Computed values

| Crystal | Case | Functional | Mean Bader charge ⟨q_Ti⟩ of its bonding partners before the recoil [e] |
|---|---|---|---|
| fluorinated anatase TiO2(101), with 5.2 terminal F and 5.2 bridging F per nm² | recoil ejection of TiF from the surface, kick along the outward normal to the group TiF as a whole with ligands that it shared with its neighbours, which has 5 Ti-O and 1 F-Ti bonds to the surface and whose Ti lies 2.80 Å below the highest atom, 1.16 nm² cell at 0 K | r²SCAN | 2.34 |